TiTa<sub>2</sub>NbAl<sub>12</sub> [No. 47], neutral Al-on-Ta antisite, 32-atom cell, μ<sub>i</sub> = μ<sub>i</sub>(pure element) by PBEsol -> defect formation energy 2.18 eV